DFT results

With ωB97X-D3(BJ), we obtain for gaseous PClBr2⁻ (doublet, anion of: dibromochlorophosphine) a zero-point energy of 0.073 eV. With DD-RSH-CAM, we obtain for an interstitial As atom in orthorhombic Si2CN4 (#41) (remark: a lower state may be missing; a further charge may be stable; the carriers may be the host's own; a charge may not be stable; this method missed its lab check) a lowest stable charge of -3 e. Calculations on dissociative electron ionisation of an isolated RhCl(PF3) molecule into RhCl⁺, neutral PF3 and 2 outgoing electrons with B2GP-PLYP-D3(BJ)//ωB97X-D3(BJ) (remark: not checked against measurements; a ground state's spin is unsure) yield a thermochemical threshold energy at 0 K of 10.97 eV. With HSE06-D3//r2SCAN+rVV10, we obtain for MeCHO adsorbed on hydroxylated anatase TiO2(001), with 4.7 terminal OH per nm² (coverage 0.78 per nm², reacted: C2H5O2 (with OH from the surface, on Ti)) (remark: not checked against measurements; the real surface's reconstruction is left out; other products may be lower) a reactive adsorption energy from the gas (negative if exothermic) of -0.89 eV. Calculations on the reaction [C6H15O3Si]* + Hf(NEtMe)4 → NEtMe* + [C6H15O3Si]Hf(NEtMe)3* (Hf(NEtMe)4 = tetrakis(ethylmethylamido)hafnium) at a full inhibitor layer of trimethoxy(propyl)silane (bound by Si(nPr)(OMe)3 → SiC6H15O3* + ½ H2; 1.9 per nm²) on bare ruthenium(0001) (surface cell area 1.57 nm², p = 10 Pa) with transition-state theory on rev-vdW-DF2//r2SCAN+rVV10 (remark: not checked against measurements; with estimated vibrations) yield a log10 of the rate constant of the reaction from the adsorbed state in s⁻¹ (250 °C) of -16.8. Calculations on a phosphorus–indium divacancy (V_P–V_In) in InP (charge +1, spin 1/2, about Cs symmetry, nucleus: P with 4 In at 2.55 to 2.57 Å, 4.07 Å from the atom with the most spin) with HSE06 (remark: the isotropic part lacks core polarization) yield an isotropic ³¹P hyperfine coupling a of 27.1 MHz and an axial ³¹P hyperfine coupling b (A∥ = a + 2b) of 15.2 MHz. With PBE0-D3(BJ)//ωB97X-D3(BJ), we obtain for the gas-phase dissociative ionization e⁻ + MoMeF3 → MoF3⁺ + CH3 + 2 e⁻ (remark: not checked against measurements) a thermochemical threshold energy at 0 K of 11.78 eV. Calculations on the gas-phase protolysis Cu(acac)2 + N2H4 → Cu(NH2NH)(acac) + Hacac (Hacac: acetylacetone (enol), acac: acetylacetonate) with ωB97X-D3(BJ) yield an activation entropy at 298 K and 1 bar (from separated reactants, doublet path) of -158.5 J/(mol K) and a zero-point contribution to the activation enthalpy (from separated reactants, doublet path) of -8.1 kJ/mol. With HSE06, we obtain for an interstitial Au atom in AlN (chemical potentials referenced to the elemental phases) (remark: a lower state may be missing; not checked against measurements) a formation energy with Fermi level in mid gap of 8.35 eV, a most stable charge with Fermi level in mid gap of 1 e, a formation energy with Fermi level at valence band top (charge +2) of 5.36 eV, a formation energy with Fermi level at valence band top (charge +1) of 5.55 eV and a formation energy with Fermi level at valence band top (charge -1) of 14.06 eV. With ωB97M(2)//PBE0-D3(BJ), we obtain for the gas-phase reaction Zn(OiPr)2 + H2O → Zn(OH)(OiPr) + iPrOH (remark: not checked against measurements) a reaction enthalpy at 298 K of 2.3 kJ/mol. Calculations on SiH3F* → SiH2F* + H* on Mo(321) with RPBE//rev-vdW-DF2 (remark: it probably has a faster way to split) yield an activation barrier from the adsorbed reactant of 0.01 eV and an energy of the transition state relative to the gas-phase reactant of -1.73 eV. With DD-RSH-CAM, we obtain for Zr-site Bi in triclinic ZrHfO4 (#2) (ordered alloy) (remark: this method missed its lab check) a highest stable charge of 1 e and a lowest stable charge of -1 e. With r2SCAN, we obtain for a Ga atom (bonded to 4 O; 3.79 Å from the defect) at an O vacancy holding one H (charge -1; as H on metal; the missing O was bonded to 2 In and 1 Zn; nearest metals Zn at 1.4 Å, Ga at 1.5 Å, In at 2.4 Å, Zn at 2.9 Å and Zn at 3.5 Å) in amorphous InGaZnO4 quenched at 3 K/ps (remark: such values missed their lab check; a learned potential made the glass; metals trap two of the electrons, and in HSE06 such forms are almost never as stable as charge +1) a quadrupole coupling C_Q of ⁷¹Ga of 12.5 MHz and a field-gradient asymmetry η of 0.17. With r2SCAN+rVV10, we obtain for a short-circuited W(110)/Hf0.5Zr0.5O2(001)/W(110) capacitor with a polar Pca2_1 film (8 cation planes thick, ordered alloy, bcc W strained to fit the film, abrupt single-domain model, polarization counted from cubic fluorite, with 1 O removed for each outermost cation at its top interface) (remark: not checked against measurements; such voltages were far off in lab checks, mostly with the wrong sign) a built-in voltage (top electron barrier minus bottom, at zero displacement field) of -0.70 V. With PBEsol ΔSCF on r2SCAN+rVV10 geometries, we obtain for a C atom (in C3H10N, which has no bond to the surface; bonded to 3 H and C) of reacted HNEtMe (turned into C3H10N (with H from the slab, with no bond to the surface)) on α-cristobalite SiO2(101) with 4.9 single silanols per nm² (coverage 0.61 per nm²) (remark: its lab check passed, but had no case like this; other products may be lower) a core-level C 1s binding energy (from the vacuum level of the adsorbate-free surface, calibrated to one measured line) of 290.97 eV. Calculations on a C atom (bonded to 3 H and C; one of 2 alike) of intact adsorbed iPrOH on clean (110) surface of tungsten (adsorbate coverage of 0.88 per nm²) with r2SCAN ΔSCF on r2SCAN+rVV10 geometries (remark: not checked against measurements) yield an initial-state part of the C 1s shift (relative to C bonded to 3 H and C in gaseous iPrOH, after adding the adsorbate-free surface's work function) of 1.42 eV. Calculations on the aqueous equilibrium [Mo(OH)4(H2O)2] ⇌ [Mo(OH)5(H2O)]⁻ + H⁺ with r2SCAN-D4/SMD//B3LYP-D4 with 12 explicit outer waters (remark: the same calculation in ωB97M-V/SMD missed its lab check; the method's mean absolute error on like measurements is 2.6 log units) yield a pKa at 25 °C of 6.5. Calculations on a Ga atom (bonded to 6 O; to 5 O without the defect; 3.37 Å from the defect) at interstitial H (charge -1; as H on metal; nearest metals Zn at 1.7 Å, Ga at 1.9 Å, Ga at 2.5 Å, Ga at 2.8 Å and Zn at 3.1 Å) in amorphous phase of In-Ga-Zn-O with 1:2:1 cation stoichiometry with LAK on r2SCAN geometries (remark: such values missed their lab check; a learned potential made the glass; usually not the lowest form at this charge; includes a lasting rearrangement of the glass) yield a quadrupole coupling C_Q of ⁷¹Ga of -7.8 MHz. With rev-vdW-DF2, we obtain for the reaction tmeda* → CH3N(CH3)CH2CHN(CH3)CH3* + H* on Ni-terminated δ-Ni2Si(100) (axes b < a < c) (tmeda: tetramethylethylenediamine) (remark: not checked against measurements) a reaction energy (each species adsorbed separately) of 0.39 eV. Calculations on Hf-site Na in monoclinic HfO2 (M_tot = 2 μ_B at q = +1, M_tot = 1 μ_B at q = 0) with HISS (remark: the same atoms are lower as another defect; this method missed its lab check) yield a transition level above valence band (+1/0) of 1.11 eV and a transition level below conduction band (+1/0) of 5.46 eV. Calculations on Pt interstitial impurity inside a free-standing octahedral (1T) PtS2 monolayer with HSE06 (remark: the same atoms are lower as another defect; such values missed their lab check) yield a transition level above valence band (+1/0) of 0.67 eV, a transition level below conduction band (+1/0) of 2.02 eV, a transition level relative to the vacuum level (+1/0) of -6.35 eV, a transition level above valence band (0/-1) of 2.14 eV, a transition level below conduction band (0/-1) of 0.55 eV and a transition level relative to the vacuum level (0/-1) of -4.88 eV. With DD-PBE0, we obtain for N occupying the oxygen site in amorphous 1:1:4 In-Ga-Zn oxide (O site, original bond lengths Ga–O 1.84 Å, Zn–O 1.99 and 2.25 Å, In–O 2.18 Å, EF at the CBM, referenced to ½N2 and ½O2) (remark: a learned potential made the glass; not checked against measurements, and a related check on crystals missed; a single hole may be bound too weakly; one site in one model) a formation energy (charge 0) of 4.71 eV. With r2SCAN-D4//ωB97X-D3(BJ), we obtain for the gas-phase ion-pair formation e⁻ + Se(NHMe)2 → Se(NHMe)⁻ + NHMe⁺ (rearranged) + e⁻ (remark: not checked against measurements) a thermochemical threshold energy at 0 K of 6.80 eV. Calculations on PtCl2(CO)2* → PtCl2(CO)* + CO* on Si-terminated PtSi(011) (b < a < c) with RPBE//rev-vdW-DF2 (remark: this method puts whole depositions too far uphill; a pose with a barely broken bond is lower) yield a reaction energy (each species adsorbed separately) of -1.12 eV.